First-principles data

- monoclinic La-Ir-Pd compound La6Ir3Pd (P2_1/m): r²SCAN formation energy -0.75 eV/atom
- ScMg2Pd2Ga (Pmc21): r²SCAN width of hyperbolic range 0.00 eV, mean interband ε2 from 800 to 2500 nm 48
- trigonal barium hafnium zirconium oxide Ba3HfZr2O9 (P-3m1): r2SCAN+SOC valence spin splitting 0.00 meV, valence spin splitting coefficient α 0.00 eV Å, conduction split off energy 0.13 eV, conduction spin splitting 0.00 meV, conduction spin splitting coefficient α 0.00 eV Å
- rhombohedral La-Mg-Zn-Al compound La4MgZn2Al (R-3m): r²SCAN resistivity times mean free path along worst axis 19.5 ×10⁻¹⁶ Ω m²
- monoclinic CsGeS4Y (P2_1/m): r2SCAN+rVV10 electron effective mass 0.91 m_e
- triclinic C9H11ClN4 (P-1): r2SCAN+rVV10 volume 9.7 Å³/atom
- SnReF6 (Fm-3m): r²SCAN sizes of spin moments (with spin-orbit coupling, Re) 1.46 μB
- Li2MnBr6 (R-3): r2SCAN+U+rVV10 site moments (Mn) 3.57 μB, site moments (Br) -0.10 μB